Calculated properties

r2SCAN meta-GGA predicts that one impact of a neutral 15 eV Ar atom on p(2×2)-reconstructed clean Ge(100) with buckled dimers (perpendicular incidence, nominal impact point 0.1 Å from the topmost Ge, incidence axis 0.10 Å from Ge in the top layer and 1.87 Å from Ge 1.6 Å below that layer, T_s = 0 K) (remark: not checked against measurements; the slab is thin for this impact; not converged with the k-mesh; one trajectory, not a mean) has a residual energy change ΔE (relaxed slab and departed species at rest minus unperturbed slab and free projectile) of 5.32 eV. r2SCAN meta-GGA predicts that Ge substituting for Al at the Σ3 (111)[1-10] symmetric tilt grain boundary in CsCl-type RhAl (most stable site, one solute atom per 0.61 nm²) has a nearest Al neighbour distance from the Ge solute of 2.42 Å, a nearest Rh neighbour distance from the Ge solute of 2.48 Å and a Ge solute Voronoi volume of 13.6 Å^3. HSE06 ΔSCF on r2SCAN+rVV10 geometries gives a Cl atom (bonded to 2 Zn of the surface) of reacted HCl (split into Cl (on Zn) and H (on O)) on fluorinated wurtzite ZnO(10-10) (F coverage 11.9 nm⁻²) (θ = 0.75 nm⁻²) (remark: its lab check passed, but had no case like this; the surface is metastable, as it has a lower form; other products may be lower) a Cl 2p3/2 BE (vs. E_vac of the adsorbate-free surface, one-point calibration to experiment) of 205.84 eV. rev-vdW-DF2//r2SCAN+rVV10 predicts that the etch step (*O)SiF3 + CF3(g) → *OCF3 + SiF3(g) (CF3• breaking the last Si-O back bond, from the O side; once the site has reacted with 1 HF) on a-SiO2 with 4.1 F/nm² (initial bond lengths at one Si site: Si–F 1.56, 1.56, 1.57 Å, Si–O 1.60 Å, cell area 1.45 nm²) (remark: not checked against measurements; one patch of a glass that a learned potential made; one site of one small amorphous model; the surface is metastable, as it has a lower form) has an E_ads of the reactant prior to reaction (more negative = stronger binding) of -0.10 eV, a reaction energy ΔE = E(separated products) − E(separated reactants) of 1.28 eV and a final-state energy before desorption, relative to the separated reactants of 1.53 eV. RPBE on rescaled PBEsol geometries gives a kink on the close-packed B-type step (triangular microfacet) on the (111) surface of cubic Co in Fm-3m (derived from the unreconstructed high-index (9 11 5) face with one kink every 6.1 Å and 7.1 Å wide terraces) (remark: the same calculation in r2SCAN+rVV10 missed its lab check) a kink formation energy E_k of 206 meV, an average thermal kink spacing estimated at 25 °C for non-interacting kinks of 370 nm, an average thermal kink spacing estimated at 200 °C for non-interacting kinks of 19 nm and an average thermal kink spacing estimated at 400 °C for non-interacting kinks of 4.5 nm. harmonic transition-state theory on rev-vdW-DF2 gives the reaction Ir(CH2CHCH2)3* + H* → Ir(CH2CHCH2)2* + CH3CHCH2* on Ir(211) precovered with 5.5 H per nm² (1.82 nm² cell) (remark: this method missed its lab check on clean surfaces' barriers; only an estimate, as no saddle converged; may be too fast, as any rise to the separated fragments isn't counted) a log10 of the forward reaction rate per site in s⁻¹ at unit coverages and 200 °C of 1.9, a log10 of the forward reaction rate per site in s⁻¹ at unit coverages and 300 °C of 3.8 and a log10 of the forward reaction rate per site in s⁻¹ at unit coverages and 400 °C of 5.1. r2SCAN meta-GGA predicts that Zn-doped AlP (F-43m, 6.25% of Al sites substituted, 1.5×10²¹ cm⁻³) (neutral dopants in a periodic supercell, undoped r2SCAN lattice parameters) (remark: the same calculation in HSE06 missed its lab check) has a SOC-induced change in optical effective mass (undoped host, rigid bands, same hole concentration) of 3 %. r2SCAN on HSE06 geometries gives a complex of an oxygen interstitial and substitutional germanium on the gallium site in β-Ga2O3 in C2/m (charge 0, spin 1/2, on the Ga site with 4 O at a mean 1.84 Å, about C1 symmetry, nucleus: O with 1 Ge at 1.88 Å, 1 Ga at 1.99 Å and 1 O at 2.00 Å, part of the defect and with the most spin) (remark: this charge is never the stable one; in a test radical the isotropic part was over 25% off the all-electron value) an isotropic ¹⁷O HFCC of -138 MHz and a ¹⁷O dipolar hyperfine coupling T (A∥ = a_iso + 2T) of -95.1 MHz. r2SCAN+rVV10//rev-vdW-DF2 gives the reaction Rh(EtCp)(cod)* → Rh(cyclo[C(CHCH3)CHCHCHCH])(cod)* + H* on Rh(211) precovered with 1.1 (EtCp) per nm² (1.78 nm² cell, cod: 1,5-cyclooctadiene) (remark: the same calculation in rev-vdW-DF2 missed its lab check on clean surfaces' barriers; an adsorbate's ring lies on the surface, and has nearly left its metal; the slab's lower magnetic state isn't used) an E_a from the adsorbed reactant of 0.47 eV. DD-PBE0 on HSE06 geometries gives substitutional manganese on the titanium site in rutile TiO2 (charge +1, spin 2, about C1 symmetry, nucleus: Mn with 6 O at 1.86 to 1.96 Å, part of the defect and with the most spin) (remark: transition-metal guests' couplings missed their lab check; a lower, rearranged state exists; the orbital term is left out, and may be large) an A_iso(⁵⁵Mn) of -99.5 MHz and a ⁵⁵Mn anisotropic hyperfine coupling b (A∥ = a + 2b) of 2.02 MHz. r2SCAN ΔSCF on r2SCAN+rVV10 geometries gives a C atom (bonded to 3 H and C) of intact adsorbed Pt(MeCp)Me3 on uncovered (0001) face of ruthenium (θ = 0.99 nm⁻²) (remark: not checked against measurements; partly dissociated, with a bond stretched by over 18%; at best metastable, as a reacted form is lower) a core-level C 1s binding-energy shift (relative to C bonded to 3 H and C in gaseous Pt(MeCp)Me3, after adding the adsorbate-free surface's work function) of -1.10 eV and an initial-state part of the C 1s shift (relative to C bonded to 3 H and C in gaseous Pt(MeCp)Me3, after adding the adsorbate-free surface's work function) of 0.92 eV. r2SCAN+rVV10//rev-vdW-DF2 gives the reaction Sc(Me-amd)3* → Sc(Me-amd)2* + Me-amd* on Al/Sc-terminated Al3Sc(111) precovered with 6.9 H per nm² (2.03 nm² cell, Me-amd: N,N'-dimethylacetamidinate) (remark: the same calculation in rev-vdW-DF2 missed its lab check on clean surfaces' barriers; the layer rearranges into a higher form than its reference, and a lower one may exist; the search may have missed a lower arrangement of the layer) an E_a from the adsorbed reactant of 0.33 eV and an apparent activation barrier, referenced to the gas-phase reactant of -1.66 eV. optB88-vdW on rev-vdW-DF2 geometries gives an ordered monolayer of the alcohol C18H38O (R-OH → RO* + ½ H2, R = octadecyl) on clean Cu(100) single-crystal surface (Γ = 5.26 molecules nm⁻², 2/cell) (remark: this kind of calculation missed its lab check; such changes were mostly too negative; noisy by about 0.05 eV) a work function shift relative to the uncoated surface of -1.34 eV. rev-vdW-DF2 predicts that the reaction MoHCp(CO)3* + O* → MoHCp(CO)2* + CO2* on Mo(110) precovered with 11.4 O per nm² (1.75 nm² of surface per periodic cell) (remark: this method missed its lab check on clean surfaces' barriers; a bond is so stretched that an adsorbate may be little more than its pieces; it may split as it lands; the layer rearranges into a lower form than its reference; the layer has a lower arrangement that the search missed; the barrier may be far too high, as the path may not begin at the reactant's lowest pose; the layer rearranges into a higher form than its reference, and a lower one may exist) has an E_TS − E_IS, with the reactants adsorbed separately as the initial state of 2.76 eV. DLPNO-CCSD(T)/CBS//B3LYP-D4 plus ωB97M-V/SMD solvation gives Si-C bond scission in Si(OH)F2-CH3 (low-k SiCOH cluster model) by aqueous F⁻ in the presence of NH4⁺ (associative route in 1 M pre-associated etchant with 3 extra explicit solvent waters) (remark: this method missed its lab check) a Gibbs free energy of the reactant complex relative to the separated reactants at 25 °C of 19.8 kJ/mol, a Gibbs energy of activation Δ‡G for TS1 measured from the isolated reactants (formation of the Si-F bond, 25 °C) of 34.6 kJ/mol, a free energy of intermediate 1 (adduct) at 25 °C with respect to the separated reactants of 12.8 kJ/mol, a Gibbs free energy of TS2 (Si–O bond formation and 2 H transfers) relative to the separated reactants at 25 °C of 138.9 kJ/mol, a G_rel of intermediate 2 (adduct, 25 °C, reference: reactants at infinite separation) of 125.6 kJ/mol and a free energy of the third transition state (2 hydrogen transfers) relative to the isolated reactants at 25 °C of 135.1 kJ/mol. ωB97M-V/SMD//B3LYP-D4 with no outer waters predicts that [La(C3H3O4)(H2O)8]²⁺(aq) (tricapped trigonal prismatic, singlet, ligand bound by 1 carboxyl O, protonated at carboxyl O; ligand, in any protonation state: malonate) has a Wiberg bond order of the La–O(carboxyl) bond of 0.30, a lowest Wiberg index between lanthanum and an aqua ligand of 0.23 and a highest WBI among the La–H2O bonds of 0.26. r2SCAN+rVV10 with HSE06 band edges gives substitutional rhenium on the antimony site in alpha-Sb2Te3 (dopant-favourable growth limit, (Δμ_Re, Δμ_Sb) = (-0.07, 0) eV with respect to the elements) (remark: an unsure finite-size correction; the defect may not keep this charge in a larger cell; not checked against measurements) a defect formation energy at the valence band maximum (q = +3) of 1.97 eV and a defect formation energy at the valence band maximum (q = -2) of 2.70 eV. DFT (PBEsol) predicts that a single Ni adatom at a densely packed step edge of Ta(110) has a minimum Ta distance at the step's foot of 2.36 Å, a net Bader charge at the bottom of the step of -0.68 e and a magnitude of the Hirshfeld-partitioned spin moment at the step foot of 0.00 Bohr magnetons. DD-PBE0 on HSE06 geometries predicts that a complex of substitutional zinc on the tin site and substitutional gallium on the tin site in rutile SnO2 in P42/mnm (charge -2, spin 1/2, about Cs symmetry, nucleus: Sn with 6 O at 2.06 to 2.07 Å, 4.82 Å from the atom with the most spin, mean of 2 alike) (remark: the isotropic part lacks core polarization) has a ¹¹⁹Sn isotropic hyperfine parameter of 8.09 MHz and an anisotropic part (A∥ − a)/2 of the ¹¹⁹Sn hyperfine interaction of -0.70 MHz. harmonic transition-state theory on rev-vdW-DF2 predicts that PtF6* scission to PtF5* + F* on Si-terminated PtSi (011) (axis convention b < a < c) precovered by 2.5 H nm⁻² (1.58 nm² of surface per periodic cell) (remark: this method missed its lab check on clean surfaces' barriers; any barrier to entering the layer is left out; may be too fast, as any rise to the separated fragments isn't counted; further bonds break past the saddle) has a log10 of the reactive sticking coefficient at 300 °C, neglecting site blocking by the layer of 0.0. r2SCAN+rVV10 predicts that the ligand transfer F* + BCl3 → Cl* + BFCl2, which hands Cl to a top Cd atom (originally bonded to 7 F) on CdF2(111) surface (simulation cell with a 1.50 nm² cross-section parallel to the surface) (remark: this method missed its lab check on barriers; a barrierless path may exist; a more strongly bound state lies off this path; the saddle may be that of another motion) has an overall activation barrier including product desorption (maximum energy increase from any state to a subsequent one) of 0.33 eV. PBE0-D3(BJ) on r2SCAN+rVV10 geometries gives the reaction Al-O + H2 → Al-H + H-O of one molecule with one Al-O bond in non-crystalline HfAl2O5 (one site selected for a low-lying product, d(Al–O) = 1.73 Å, ∠Al–O–Al = 116° and 125° involving this bond, attacked Al with 4 O neighbors, leaving O with 3 Al) (remark: not checked against measurements; a learned potential made the glass; the search is unsure in glasses with a metal) a reactant complex energy with respect to the isolated molecule and the empty glass of 0.39 eV. RPBE at r2SCAN's lattice predicts that a complex of substitutional beryllium on the gallium site and antisite arsenic on the gallium sublattice in GaAs (charge +1, Cs symmetry, local vibrational mode: the 3rd highest of 3) has an ω_harm (64-site cell, 1 k-point) of 441 1/cm. r2SCAN meta-GGA predicts that the As_Ga centre near the interface of HfO2-capped GaAs(110) (4.9 Å toward the GaAs interior from interface 2, at the lower (110) face of GaAs against HfO2, 4 As neighbour shell) (remark: one site in one model; shallow levels aren't counted) has an equilibrium trap charge state with the Fermi level at E_v of GaAs of 1 e and a thermodynamically stable charge state at E_F = E_CBM in GaAs of 0.00 e. r2SCAN meta-GGA gives Ti2AlN in P63/mmc (MAX-phase structure, in shear on (0001) along [1-100], other stresses relaxed) a ΔV/V_0 at shear strain γ = 13.1% of 1.2 %, a ΔV/V_0 at shear strain γ = 13.6% of 1.2 % and a ΔV/V_0 at shear strain γ = 14% of 1.3 %. PBE0-D3(BJ)/SMD//B3LYP-D4 predicts that the aqueous cleavage of the Si-N bond of Si(NH2)(OH)2-N(SiH3)2 (a cluster model of silicon nitride) by H2PO4⁻ (3 further explicit waters, etchant at 1 mol/L, associative path) (remark: this method missed its lab check) has a Gibbs free energy of the reactant complex relative to the separated reactants at 25 °C of -3.4 kJ/mol, a Gibbs energy of activation Δ‡G for TS1 measured from the isolated reactants (formation of the Si-O bond, 25 °C) of 20.2 kJ/mol, a free energy of intermediate 1 (adduct) at 25 °C with respect to the separated reactants of -15.9 kJ/mol, a relative free energy of the second transition structure (H transfer) at 25 °C, with the sum of the isolated reactants set to zero of 11.0 kJ/mol, a G_rel of intermediate 2 (adduct, 25 °C, reference: reactants at infinite separation) of 13.3 kJ/mol and a Gibbs free energy of TS3 (Si-N bond cleavage) relative to the separated reactants at 25 °C of 20.6 kJ/mol. r2SCAN meta-GGA gives diffusion of interstitial hydrogen in hexagonal HfB2 in P6/mmm (at the top of the highest barrier on the 3D diffusion pathway, 2 B neighboring H) (remark: rough, from a coarse k-mesh) a relaxation volume of 3.6 Å^3. HSE06 hybrid DFT predicts that a complex of substitutional antimony on the silicon site and substitutional phosphorus on the germanium site in zinc-blende SiGe in F-43m (an ordered alloy, charge +1, spin 1/2, about C3v symmetry, nucleus: Si with 4 Ge at 2.39 to 2.40 Å, 9.64 Å from the atom with the most spin, mean of 3 alike) has an integrated spin magnetization in the atom's Voronoi volume of 0.005 electrons and a s-orbital spin population in the atom's PAW sphere of 0.002 electrons. PBE0-D3(BJ)//ωB97X-D3(BJ) gives the product adduct in the gas-phase ligand-exchange reaction of GeH4 with AlI3 to give GeH3I and AlHI2 (spin-zero state) (remark: not checked against measurements) an enthalpy relative to the separated reactants at 298 K of 17.3 kJ/mol. PBE0-D3(BJ)//ωB97X-D3(BJ) predicts that the protonolysis reaction Ta(CH3O)Cl4(g) + CH3OH(g) → Ta(CH3O)2Cl3(g) + HCl(g) (remark: the same calculation in ωB97M-V missed its lab check on transition metals' reaction enthalpies) has an enthalpy of reaction at 298 K of -22.2 kJ/mol. r2SCAN meta-GGA gives an In vacancy in the interfacial region between Al2O3 and the As-terminated In0.5Ga0.5As(001) substrate (8.4 Å into the In0.5Ga0.5As from interface 2, the lower As-terminated (001) face of In0.5Ga0.5As against Al2O3, at a site bonded to 4 As, Fermi level at the VBM of In0.5Ga0.5As, against tetragonal In) (remark: one site in one model; the defect moves or rebonds away from this site; not converged with the cell's size; not checked against measurements) an E_f (q = +1) of 3.12 eV. DFT (PBEsol) predicts that diffusion of the pair of substitutional S and a vacancy on Si sites along the coincidence interface of tetragonal WSi2(110) with Ta-terminated WC-type TaN(0001) (4:9 lattice match, 0.2° rotation, strains of 3.1% and 2.3% in TaN) (remark: the same calculation in r2SCAN missed its lab check; an idealized interface) has an energy barrier to migration along [-111] of 2.45 eV, a migration energy barrier for the in-plane direction perpendicular to [-111] of 2.45 eV, a lowest activation energy for migration along the boundary minus that in the bulk of 1.23 eV and a migration barrier in the easiest direction minus the bulk's, plus the segregation energy of -0.66 eV.